First-principles data

Formula; Space group; Case; Theory; Remark; Result
bare (111)-oriented iridium surface; -; "surface Ir atom (bonded to H and 9 Ir; level with the adsorbate-free surface's top heavy atom; one of 4 alike) beside reacted SiH3(NiPr2) (split into C6H14NSi (on Ir) and 3 × H (on Ir)), coverage 0.98 per nm²"; r2SCAN on r2SCAN+rVV10 geometries; other products may be lower; "Q_Bader of Ir (ground state) -0.04 e; Bader charge on Ir in the core-hole state, including the charge of the hole -0.19 e"
interstitially incorporated Ir in amorphous W36Si14N50; -; relaxed from the largest voids, mean over sites; DFT (r2SCAN); a learned potential made the glass; "electrons lost by Ir at the lowest-barrier hop's transition state (Bader analysis) -0.58 e; atoms-in-molecules (AIM) volume of Ir at the saddle of the easiest diffusion jump 21.3 Å³; Ir magnetic moment at the saddle point of the easiest hop 0.0 Bohr magnetons; NN distance of Ir (saddle point, lowest-barrier hop) 2.12 Å"
single Ir adatom on free-standing pristine monolayer 1H-MoS2 under 4% biaxial tensile strain; -; where it lands; r2SCAN+rVV10; -; "net Bader charge of Ir 0.18 e; Ir magnetic moment (Hirshfeld) 0.48 Bohr magnetons; total spin magnetic moment 1 Bohr magnetons; minimum Ir–S separation 2.22 Å; minimum Ir–Mo separation 2.63 Å"
Ir-for-Ta substitution in amorphous Ta36Si14N50; -; mean over sites; DFT (r2SCAN); a learned potential made the glass; "net Bader charge of Ir 0.45 e; Bader region volume of the Ir atom 14.7 Å³; μ(Ir) 0.0 Bohr magnetons; minimum interatomic distance to Ir 2.08 Å"
W; Im-3m; Ir on W's site at the coherent twin boundary on (112); DFT (r2SCAN); -; "net atomic charge of Ir from Bader analysis, site nearest the fault plane -1.29 e; distance between iridium and its closest atom, for Ir on the site nearest the fault plane 2.753 Å; Bader charge of Ir far from the fault -1.32 e; shortest interatomic distance to Ir at a site far from the fault 2.77 Å; V_rel (far from the fault) -1.4 Å³"
Ir-for-Ta substitution in amorphous Ni50Ta50; -; mean over sites; DFT (r2SCAN); a learned potential made the glass; "net Bader charge of Ir -1.46 e; Bader region volume of the Ir atom 20.0 Å³; μ(Ir) 0.0 Bohr magnetons; minimum interatomic distance to Ir 2.50 Å"
lone iridium adatom on suspended monolayer graphene with a subnanometre pore of one missing C6 ring, its 6 rim atoms replaced by nitrogen; -; where it lands; r2SCAN+rVV10; -; "net Bader charge of Ir 0.69 e; minimum Ir–N separation 1.95 Å"
interstitially incorporated Ir in amorphous Ti42C17N41; -; relaxed from the largest voids, mean over sites; DFT (r2SCAN); a learned potential made the glass; "electrons lost by Ir at the lowest-barrier hop's transition state (Bader analysis) -0.15 e; atoms-in-molecules (AIM) volume of Ir at the saddle of the easiest diffusion jump 20.5 Å³; Ir magnetic moment at the saddle point of the easiest hop 0.0 Bohr magnetons; NN distance of Ir (saddle point, lowest-barrier hop) 2.01 Å"